First-principles data

When Zn on Al's site next to a vacancy of O in alpha-Al2O3 (R-3c) (charge +2, spin 1/2, about C1 symmetry) is calculated with DFT-HSE06, the net spin on all the Al atoms is -0.01 electrons, the net spin on all the O atoms is 0.90 electrons and the net spin on all the Zn atoms is 0.12 electrons.

When the Tc_Al defect in w-aluminum nitride (q = -2, S = 2, approx. Cs point group) is calculated with DD-PBE0 on HSE06 geometries, the net spin on all the Al atoms is 0.39 electrons, the net spin on all the N atoms is 0.69 electrons and the net spin on all the Tc atoms is 2.92 electrons.